First-principles data

We ran LAK with a full core hole on r²SCAN geometries on an O atom (neighbours Zn at 1.96 Å (which has 4 O), Zn at 1.98 Å (4 O), In at 2.05 Å (4 O); 2.93 Å from the defect) at an O vacancy (charge +2; the missing O was bonded to 1 In and 2 Zn; nearest metals Zn at 1.9 Å, Zn at 2.3 Å, In at 2.4 Å, Zn at 3.3 Å and In at 3.3 Å) in amorphous InGaZnO4 quenched at 270 K/ps (broadening width 1 eV, energies corrected to reproduce the experimental peak in ZnO) (remark: such values missed their lab check; a learned potential made the glass) and found that its peak energy of the O K-edge absorption (5th of 5 peaks) is 546.6 eV.
When rearranged amorphous SiO2 with free OH groups after adsorption of 2.8 HF/nm² (in-plane supercell area: 1.45 nm2) is calculated with HSE06//r²SCAN+rVV10 (remark: a rebuilt layer, which a real surface needn't reach; one patch of a glass that a learned potential made), the highest occupied level of the slab's upper half (relative to vacuum) is -9.54 eV and the lowest unoccupied level of the slab's upper half (relative to vacuum) is -2.02 eV.
We ran r²SCAN on a Ga atom (bonded to 4 O; 2.55 Å from the defect) (the higher in shift of 2 such) at interstitial H (charge +1; as a hydroxyl; nearest metals Ga at 2.5 Å, Ga at 2.5 Å, In at 2.6 Å, Ga at 2.9 Å and Ga at 3.3 Å) in non-crystalline In–Ga–Zn oxide with [In]:[Ga]:[Zn] = 1:2:1 (remark: not checked against measurements; a learned potential made the glass; without the cell's charged background, about 0.2 eV higher per unit of positive charge; with the core hole its sign may differ) and found that its initial-state Ga 1s binding-energy shift (relative to its element's mean in the defect-free film) is 0.14 eV and its initial-state Ga 1s binding-energy shift (relative to the same atom without the defect) is 0.07 eV.
We ran r²SCAN+rVV10 on the etch step (*N)2SiF2 + H2O(g) → (*N)SiF2(OH) + *NH (H2O breaking the Si-N back bond; once the site has reacted with 1 HF) on amorphous Si3N4 functionalized with NH2 (4.3/nm²) and NH (4.3/nm²) (central Si with r(Si–F) = 1.59, 1.61 Å and r(Si–N) = 1.73, 1.75 Å before reaction, scissile bond 1.73 Å, A_cell = 1.16 nm²) (remark: its edge-sharing tetrahedra may be unusually reactive; one patch of a glass that a learned potential made; one site of one small amorphous model; the surface is metastable, as it has a lower form) and found that its change in the cell's outward dipole (with the products adsorbed, from the surface before the step) is -0.01 e Å.
When Mn_{Hf} in zircon-type hafnium silicate (most stable configuration of each charge state) is calculated with HSE (remark: the supercell may bias an open shell's anisotropy; not checked against measurements), the transition level above the valence band top at a hydrostatic volume change of -1.5% (0/-1) is 1.356 eV, the transition level above the valence band top at a hydrostatic volume change of +1.5% (0/-1) is 1.248 eV, the transition level above the valence band top at -2% biaxial strain in the (001) plane (0/-1) is 1.437 eV, the transition level above the valence band top at +2% biaxial strain in the (001) plane (0/-1) is 1.194 eV, the transition level above the valence band top at -1% strain under uniaxial stress along [100] in the most favourable orientation (0/-1) is 1.317 eV and the transition level above the valence band top at +1% strain under uniaxial stress along [100] in the most favourable orientation (0/-1) is 1.244 eV.
We ran RPBE//rev-vdW-DF2 on SiBr2I2(a) → SiBrI2(a) + Br(a) on the Si-terminated (112) face of the tetragonal polymorph of WSi2 (remark: an adsorbate has partly split; a pose with a barely broken bond is lower) and found that its activation barrier from the adsorbed reactant is 0.03 eV.
We ran r²SCAN on C dopant at the fcc-Cu Σ27[1-10](115) STGB (solute concentration at the boundary of 1 atom/1.00 nm²) (remark: only its sign was checked against measurements; the fracture surfaces are metastable) and found that its Rice-Wang change in the work of separation per solute atom (negative if embrittling) (solute at its most stable site on either fracture surface) is -0.53 eV and its change in the work of separation per area (solute at its most stable site on either fracture surface) is -0.09 J/m².
We ran RPBE on BH3 on clean RuAl(110) (associative (non-dissociative) adsorption at 1.00 nm⁻²) (remark: the same calculation in r2SCAN+rVV10 missed its lab check; partly dissociated, with a bond stretched by over 18%) and found that its adsorption energy (against half a free B2H6 molecule) is -1.22 eV.
We ran PBE0-D3(BJ)/SMD//B3LYP-D4 on B-O bond cleavage in B(OH)2-OSi(OH)3 (a borosilicate glass cluster model) by H3PO4 with H3O⁺ in aqueous solution (3 more waters included explicitly, 1 mol dm⁻³ etchant with its components already associated, proceeds associatively) (remark: this method missed its lab check) and found that its Gibbs energy of the reactant complex relative to the separated reactants (25 °C) is 6.7 kJ/mol, its Gibbs energy of the first transition state relative to the separated reactants (B-O forms, 25 °C) is 42.8 kJ/mol, its Gibbs energy of the first intermediate relative to the separated reactants (adduct, 25 °C) is 27.0 kJ/mol, its Gibbs energy of the second intermediate relative to the separated reactants (adduct, 25 °C) is 50.0 kJ/mol and its Gibbs energy of the product complex relative to the separated reactants (25 °C) is 25.7 kJ/mol.
We ran RPBE on Rh (space group Fm-3m) (in compression along [111], other stresses relaxed) (remark: past the first instability in r2SCAN) and found that its true compressive stress (at 12% compressive strain) is 61.2 GPa, its true compressive stress (at 14% compressive strain) is 67.7 GPa, its true compressive stress (at 15% compressive strain) is 68.2 GPa, its true compressive stress (at 16% compressive strain) is 68.1 GPa, its true compressive stress (at 16.5% compressive strain) is 65.9 GPa and its true compressive stress (at 17% compressive strain) is 62.5 GPa.
We ran r²SCAN with spin–orbit coupling + Boltzmann transport with a constant mean free path on Sr3Hg2 (space group P4/mbm) (structure optimized with r2SCAN) (remark: not checked against measurements; a lower, magnetic state may exist) and found that its transverse orbital magnetoresistance Δρ/ρ (averaged over three axes, with field times mean free path at 100 T nm) is 3.6 %, its transverse orbital magnetoresistance Δρ/ρ (averaged over three axes, with field times mean free path at 1000 T nm) is 74 %, its longitudinal orbital magnetoresistance Δρ/ρ (averaged over three axes, with field times mean free path at 100 T nm) is 0.51 % and its longitudinal orbital magnetoresistance Δρ/ρ (averaged over three axes, with field times mean free path at 1000 T nm) is 8.7 %.
When the gas-phase reaction Pd(PF3)4 → Pd(PF3)3 + PF3 is calculated with CCSD(T)//PBE0-D3(BJ) (remark: not checked against measurements), the bond dissociation enthalpy at 298 K is 86.5 kJ/mol.
We ran ωB97M-V//r²SCAN+rVV10 on the reaction La(acac)* + 2 Cl* → La vacancy + LaCl2(acac)(g) at a top La atom (originally bonded to 8 Cl) on LaCl3 surface with (10-10) orientation (in-plane supercell area: 1.96 nm2) (remark: not checked against measurements) and found that its desorption energy of the etch product is 5.01 eV.
When an Al atom dissolved interstitially in amorphous Zn2SiO4 (Fermi level at the middle of the band gap) is calculated with r²SCAN (remark: not checked against measurements; a learned potential made the glass), the most stable charge state is 3 e.
When Ruddlesden-Popper Sr3Ti2O7 with 1 La for Sr and 1 Sc for Ti in 2 formula units (lowest arrangement found, stress-free, space group P1, the ideal Ruddlesden-Popper cell's axes a ≤ b) is calculated with PBEsol on r²SCAN+rVV10 geometries (remark: not checked against measurements), the mean Born effective charge of Sr along a is 2.44 e, the mean Born effective charge of Sr along b is 2.45 e, the mean Born effective charge of Sr along c is 2.68 e, the mean Born effective charge of La along a is 3.79 e, the mean Born effective charge of La along b is 3.82 e and the mean Born effective charge of La along c is 4.40 e.
We ran CCSD(T)//ωB97X-D3(BJ) on the gas-phase conversion of Nb(CH3)3Cl2 to Nb(SiH3)(CH3)3Cl via silylation by Si2H6 with release of SiH3Cl (remark: not checked against measurements) and found that its reaction enthalpy at 298 K is 68.7 kJ/mol.
We ran B2GP-PLYP-D3(BJ)//ωB97X-D3(BJ) on gas-phase dissociative attachment (e + Co(CO)(NO)(PF3) → PF3⁻ + Co(CO)(NO)) (remark: not checked against measurements) and found that its thermochemical threshold energy at 0 K is 1.67 eV.
When the gas-phase reaction LaCp2(OtBu) → LaCp2 + OtBu is calculated with ωB97M(2)//PBE0-D3(BJ) (remark: not checked against measurements), the bond dissociation enthalpy at 298 K is 480.9 kJ/mol.
When gaseous ZrCl3(OPh)⁺ (doublet, cation of: trichloro(phenoxo)zirconium) is calculated with ωB97X-D3(BJ), the Hirshfeld charge on the Zr atom is 0.76 e, the Hirshfeld charge on each Cl atom is -0.10 e, the Hirshfeld charge on the phenoxo ligand is 0.57 e, the Hirshfeld spin population on the Zr atom is 0.02, the Hirshfeld spin population on each Cl atom is 0.01 and the Hirshfeld spin population on the phenoxo ligand is 0.97.
When stepped Ir(211) with one top-plane Ir atom replaced by In is calculated with rev-vdW-DF2, the height of In above the clean surface's top atoms is 0.45 Å, the displacement of In from the lattice site is 0.47 Å, the distance from In to the nearest Ir is 2.84 Å, the Bader charge of In is 0.60 e and the largest displacement of a host atom is 0.07 Å.
When the Ti + Au system (two neutral atoms in free space) (energy: CM frame, scattering: classical, potential: repulsive part, state: lowest found) is calculated with scalar-relativistic MP2 (remark: not checked against measurements), the momentum-transfer cross section (at 100 eV) is 4.32 Å².
We ran r²SCAN+rVV10 on tetragonal (P42/nmc) ZrO2 with Ti on 6.25% of the cation sites (clamped to the polar phase's (111) plane at -3% biaxial strain, in its own lowest orientation, one quasi-random Zr30Ti2O64 cell) (remark: this method missed its lab check; the tetragonal cell is distorted, and is tetragonal only on average) and found that its energy relative to the polar Pca21 film is -40.3 meV per formula unit.
When the gas-phase oxidative addition of N2H4 to RhCl(PF3) to form Rh(NH2)2Cl(PF3) is calculated with ωB97M-V//ωB97X-D3(BJ) (remark: this method missed its lab check on activation energies), the activation enthalpy at 298 K (from separated reactants, triplet path) is 60.9 kJ/mol.
We ran CCSD(T)//ωB97X-D3(BJ) on the gas-phase ion-pair formation e⁻ + SbO2Cl → SbOCl⁺ + O⁻ + e⁻ (remark: not checked against measurements) and found that its thermochemical threshold energy at 0 K is 11.01 eV.